{"formula": "Al2PAs", "sg": "P3m1", "case": "+3.6% biaxial strain in the (0001) plane", "xc": "DFT-PBEsol", "elastic constant C33 [GPa]": 136.6, "elastic constant C44 [GPa]": 35.00, "energy relative to the unstrained cell [meV/atom]": 28.56, "mean in-plane stress, positive in tension [GPa]": 5.596, "Poisson's ratio (Hill average)": 0.235, "longitudinal speed of sound in a polycrystal [km/s]": 6.291}